r2SCAN with a full core hole run on amorphous ternary oxide containing gallium and zinc in a mole ratio of 5 to 1, O atom (neighbours Ga at 1.86 Å (which has 4 O), Ga at 1.86 Å (4 O), Ga at 1.95 Å (5 O)), defect-free melt-quenched model 4, after rearrangement to a lower-energy configuration, 1 eV broadening, energies calibrated against the measured peak of ZnO (remark: not checked against measurements; a learned potential made the glass) finished: peak cross-section of the O K-edge absorption (1st of 4 peaks) = 1.11 Mb, peak cross-section of the O K-edge absorption (2nd of 4 peaks) = 0.96 Mb, peak cross-section of the O K-edge absorption (3rd of 4 peaks) = 0.99 Mb, peak cross-section of the O K-edge absorption (4th of 4 peaks) = 0.41 Mb
LAK with a full core hole on r2SCAN geometries run on amorphous In-Ga-Zn oxide (In:Ga:Zn = 3:1:2), O atom (neighbours Zn at 1.95 Å (which has 4 O), Ga at 1.96 Å (5 O), Zn at 1.97 Å (4 O), Zn at 2.07 Å (4 O)), defect-free, quenched sample 7, 1 eV broadening, energy scale calibrated to ZnO's measured peak (remark: not checked against measurements; a learned potential made the glass) finished: peak cross-section of the O K-edge absorption (1st of 4 peaks) = 1.23 Mb, peak cross-section of the O K-edge absorption (2nd of 4 peaks) = 0.76 Mb, peak cross-section of the O K-edge absorption (3rd of 4 peaks) = 0.50 Mb, peak cross-section of the O K-edge absorption (4th of 4 peaks) = 0.41 Mb
r2SCAN with half a core hole run on amorphous In-Zn oxide (In:Zn = 1:3), O atom (of a hydroxyl; neighbours Zn at 2.01 Å (which has 4 O), In at 2.10 Å (5 O), In at 2.54 Å (6 O); H at 0.997 Å; 1.0 Å from the defect) at interstitial H (charge +1; as a hydroxyl; nearest metals Zn at 2.3 Å, Zn at 2.5 Å, In at 2.8 Å, In at 2.8 Å and In at 3.0 Å), 1 eV broadening, energy scale calibrated to ZnO's measured peak (remark: not checked against measurements; a learned potential made the glass; includes a lasting rearrangement of the glass) finished: peak cross-section of the O K-edge absorption (1st of 4 peaks) = 0.51 Mb, peak cross-section of the O K-edge absorption (2nd of 4 peaks) = 1.22 Mb, peak cross-section of the O K-edge absorption (3rd of 4 peaks) = 1.08 Mb, peak cross-section of the O K-edge absorption (4th of 4 peaks) = 1.01 Mb
LAK with a full core hole on r2SCAN geometries run on amorphous In-Ga-Zn-O (In:Ga:Zn = 2:1:2), O atom (neighbours Ga at 1.86 Å (which has 5 O), Zn at 2.01 Å (4 O), In at 2.08 Å (5 O)), quenched structure 5, no defects, broadening of 1 eV, energy axis shifted so the ZnO peak matches experiment (remark: not checked against measurements; a learned potential made the glass) finished: peak cross-section of the O K-edge absorption (1st of 3 peaks) = 0.99 Mb, peak cross-section of the O K-edge absorption (2nd of 3 peaks) = 0.88 Mb, peak cross-section of the O K-edge absorption (3rd of 3 peaks) = 0.49 Mb
r2SCAN with half a core hole run on amorphous In-Ga oxide (In:Ga = 2:1), O atom (neighbours Ga at 1.82 Å (which has 4 O), Ga at 1.94 Å (5 O), In at 2.16 Å (6 O)), defect-free, quenched sample 5, 1 eV broadening, energy scale calibrated to ZnO's measured peak (remark: not checked against measurements; a learned potential made the glass) finished: peak cross-section of the O K-edge absorption (1st of 3 peaks) = 0.97 Mb, peak cross-section of the O K-edge absorption (2nd of 3 peaks) = 1.10 Mb, peak cross-section of the O K-edge absorption (3rd of 3 peaks) = 0.47 Mb
r2SCAN with a full core hole run on amorphous ternary oxide containing gallium and zinc in a mole ratio of 1 to 1, O atom (of a hydroxyl; neighbours Zn at 2.04 Å (which has 4 O), Zn at 2.08 Å (4 O), Zn at 2.15 Å (4 O); H at 0.983 Å; 0.98 Å from the defect) at interstitial H (charge +1; as a hydroxyl; nearest metals Zn at 2.4 Å, Zn at 2.5 Å, Zn at 2.5 Å, Ga at 3.0 Å and Zn at 3.0 Å), 1 eV broadening, energies calibrated against the measured ZnO peak (remark: not checked against measurements; a learned potential made the glass) finished: peak cross-section of the O K-edge absorption (1st of 2 peaks) = 1.73 Mb, peak cross-section of the O K-edge absorption (2nd of 2 peaks) = 0.57 Mb
r2SCAN with half a core hole run on amorphous ternary oxide containing indium and zinc in a mole ratio of 5 to 1, O atom (neighbours In at 2.11 Å (which has 6 O), In at 2.11 Å (5 O), In at 2.22 Å (5 O), In at 2.46 Å (6 O)), quenched structure 4, no defects, broadening of 1 eV, energy axis shifted so the ZnO peak matches experiment (remark: not checked against measurements; a learned potential made the glass) finished: peak cross-section of the O K-edge absorption (1st of 3 peaks) = 1.13 Mb, peak cross-section of the O K-edge absorption (2nd of 3 peaks) = 0.97 Mb, peak cross-section of the O K-edge absorption (3rd of 3 peaks) = 0.38 Mb
LAK with a full core hole on r2SCAN geometries run on amorphous ternary oxide containing gallium and zinc in a mole ratio of 2 to 1, O atom (neighbours Ga at 1.83 Å (which has 4 O), Ga at 1.85 Å (4 O), Zn at 1.97 Å (4 O); 3.06 Å from the defect) at an O vacancy (charge +2; the missing O was bonded to 3 Ga; nearest metals Ga at 2.7 Å, Ga at 2.7 Å, Ga at 3.3 Å, Zn at 3.3 Å and Ga at 3.3 Å), 1 eV broadening, energies calibrated against the measured ZnO peak (remark: not checked against measurements; a learned potential made the glass) finished: peak cross-section of the O K-edge absorption (1st of 3 peaks) = 1.15 Mb, peak cross-section of the O K-edge absorption (2nd of 3 peaks) = 0.40 Mb, peak cross-section of the O K-edge absorption (3rd of 3 peaks) = 0.41 Mb